1. Al$_{3}$CuSc$_{2}$YGe$_{2}$(010) surface (Amm2), 17.7 Å thick layer: GGA-PBEsol density of states within about 0.2 eV of the Fermi level 0.470 states/eV per atom
2. PdTa (P4/mmm): LDA density of states within about 0.2 eV of the Fermi level 0.758 states/eV per atom, mean Fermi velocity 5.336 10⁵ m/s
3. SnCuRhMg(110) surface (F$\bar{4}$3m), 8.9 Å thick layer: BEEF-vdW density of states within about 0.2 eV of the Fermi level 0.432 states/eV per atom
4. InCu(100) surface (I4/m), 9.4 Å thick layer: HISS density of states within about 0.2 eV of the Fermi level 0.391 states/eV per atom
5. Pd$_{4}$PtFe$_{5}$(110) surface (P4/mmm), 7.6 Å thick layer: GGA-PBEsol density of states within about 0.2 eV of the Fermi level 0.997 states/eV per atom, spin polarisation near the Fermi level -64.14 %, largest spin moment on one atom 3.164 μB
6. Au$_{2}$Mg$_{5}$Ba (Immm): MVS density of states within about 0.2 eV of the Fermi level 0.559 states/eV per atom
7. Mo$_{2}$W$_{3}$Ge$_{2}$Si$_{8}$(110) surface (C2/m), 7.8 Å thick layer: LDA density of states within about 0.2 eV of the Fermi level 0.462 states/eV per atom
8. Cu$_{2}$La$_{2}$CaO$_{6}$(101) surface (I4/mmm), 11.1 Å thick layer: HSE06 density of states within about 0.2 eV of the Fermi level 0.133 states/eV per atom
9. Zn$_{5}$Cu$_{4}$Ba$_{2}$(001) surface (C2/m), 12.4 Å thick layer: GAM density of states within about 0.2 eV of the Fermi level 0.482 states/eV per atom
10. Nb6WRh (I4/mmm), (100) surface, 9.1 Å film: HSE12 density of states within about 0.2 eV of the Fermi level 0.671 states/eV per atom
11. In$_{2}$Ti$_{6}$O (P$\bar{3}$m1): LDA density of states within about 0.2 eV of the Fermi level 1.128 states/eV per atom
12. CoHfGe$_{2}$ (P4/nmm): GAM density of states within about 0.2 eV of the Fermi level 0.564 states/eV per atom